Simulation summary

Within transition-state theory on HSE06-D3(BJ)//r2SCAN+rVV10, the etch step (*Si)SiF3 + HCl(g) → *SiH + SiClF3(g) (HCl breaking the last Si-Si back bond; once the site has reacted with 2 F2) on Si(111) with a single fluorine atom chemisorbed on each first-layer silicon atom (1.15 nm² supercell) (remark: r2SCAN+rVV10 missed its lab check on barriers; a lower path may exist; an adsorbed atom starts beneath the surface; other bonds change too) is found to have a log10(r/s⁻¹) for barrier crossing per vacant site from the gas at 1 Torr and 25 °C of -25.4, a log10(r/s⁻¹) for barrier crossing per vacant site from the gas at 1 Torr and 250 °C of -13.3 and a log10(r/s⁻¹) for barrier crossing per vacant site from the gas at 1 Torr and 600 °C of -6.7.